Simulation summary

crystal & space group & functional & mean Bader effective charge Q$_{B}$ of Sr [e] & mean Bader effective charge Q$_{B}$ of Y [e] & mean Bader effective charge Q$_{B}$ of Fe [e] \\
\hline
SrY$_{3}$Fe & No. 221 & r²SCAN & 1.02 & 0.77 & -3.33 \\